Simulation summary

formula & space group & functional & result \\
\hline
PbSe$_{2}$Ta & P$\bar{6}$m2, hexagonal & r2SCAN meta-GGA & hyperbolic bandwidth 0.00 eV; CIELAB chroma 5; color coordinate L* 67; a* value 4; b* color value (+ yellow, − blue) -2; minimum plasma energy over polarizations 2.35 eV \\
Sr2EuSbO6 & P21/c & r2SCAN meta-GGA & volume 14.4 Å^3/atom \\